DFT results

A (331)-oriented surface of cubic Co2HfGe [Fm-3m, No. 225] was studied in r2SCAN, where its work function φ equals 4.27 eV.
Within r2SCANh, BaCu16Hg7Ge8S32 [P-42m] is found to have a calculated energy band gap of 0.96 eV.